crystal, space group, system, theory, remark, result
free-standing (111) slab of nonpolar orthorhombic (Pbcn) HfO2 with 5 cation layers, -, "planes indexed in a 4.9 × 5.7 × 5.2 Å lattice, strained by +3% along both in-plane axes, bare surfaces", one-shot HSE06 on r2SCAN+rVV10 orbitals and geometries, not checked against measurements, "surface energy (mean of both faces, relative to the equally strained crystal) 1.3 J/m2; energy relative to the bulk monoclinic (P21/c) phase without strain 553.9 meV per cation; energy of the equally strained crystal that it was cut from relative to the bulk monoclinic (P21/c) phase without strain 130.5 meV per cation"
a free-standing (100) film of 6 cation layers cut from polar orthorhombic (Pca21) ZrO2, -, "polar axis c, with 1 × (O added as a peroxide) on each face per 26 Å² cell", PBEsol on r2SCAN+rVV10 geometries, not checked against measurements; it may have no barrier to the lower form; only metastable, "surface energy (mean of both faces, relative to the crystal and free O2 at 0 K) 1.4 J/m2; energy relative to the bulk monoclinic (P21/c) phase and free O2 at 0 K 426.2 meV per cation; energy change from the bare film (per O added as a peroxide, taking up O2, negative if favorable) -0.097 eV; magnitude of the difference between its faces' vacuum levels 0.00 eV"
TiSi, Pnma, "(111) surface, outer planes as cut: Ti/Si/Ti/Ti at depths of 0.0/0.1/0.4/0.7 Å, axes: 6.5 × 3.6 × 5.0 Å", rev-vdW-DF2, not checked against measurements, surface energy (at mid-range chemical potentials) 2.5 J/m2; surface energy (Si-poor limit) 2.4 J/m2; surface energy (Si-rich limit) 2.6 J/m2
unsupported (101) slab of rutile TiO2 (space group P42/mnm) containing 6 cation layers, -, "2×1 in-plane cell, uptake of 5 HF per face per 50 Å²", one-shot HSE06 on r2SCAN+rVV10 orbitals and geometries, not checked against measurements, "surface energy (mean of both faces, relative to the crystal and free HF at 0 K) -1.0 J/m2; energy change from the bare film (per HF taken up, negative if favorable) -1.336 eV"
(110) slab in vacuum with 4 cation layers cleaved from bulk α-PbO2-type GeO2 (space group Pbcn), -, "clean slab, indexed to a 4.3 × 5.3 × 4.8 Å bulk cell", r2SCAN on r2SCAN+rVV10 geometries, not checked against measurements, surface energy (mean of both faces) 1.4 J/m2; energy relative to the bulk rutile (P42/mnm) phase 476.3 meV per cation; energy of the crystal that it was cut from relative to the bulk rutile (P42/mnm) phase 108.8 meV per cation; magnitude of the difference between its faces' vacuum levels 0.01 eV
free-standing (110) slab of tetragonal (P42/nmc) Hf0.5Zr0.5O2 with 6 cation layers, -, "indexed on a 3.6 × 3.6 × 5.2 Å cell, Hf and Zr in alternate planes, 2×1 cell, bare, held to its symmetry", r2SCAN+rVV10, not checked against measurements; keeps its phase only while its symmetry is held, surface energy (mean of both faces) 2.2 J/m2; energy relative to the bulk monoclinic (P21/c) phase 693.0 meV per cation; energy above the lowest structure found for this film 176 meV per cation; magnitude of the difference between its faces' vacuum levels 0.00 eV
orthorhombic nickel monosilicide, "Pnma, orthorhombic", "(111)-oriented surface, outer planes as cut: Si/Ni/Si2/Ni at depths of 0.0/0.2/0.4/0.6 Å, axes: 5.2 × 3.4 × 5.6 Å", r2SCAN+rVV10//rev-vdW-DF2, not checked against measurements, surface energy (at mid-range chemical potentials) 2.0 J/m2
"unsupported ultrathin film of alpha-phase Al2O3 (corundum, R-3c) consisting of 8 cation layers parallel to (0001)", -, "indexing cell 4.8 Å × 4.8 Å × 13.0 Å, HF uptake of 1 per 20 Å² per side", r2SCAN on r2SCAN+rVV10 geometries, not checked against measurements, "surface energy (mean of both faces, relative to the crystal and free HF at 0 K) 0.1 J/m2; energy relative to the bulk α (corundum, R-3c) phase and free HF at 0 K 17.7 meV per cation; energy change from the bare film (per HF taken up, negative if favorable) -2.197 eV"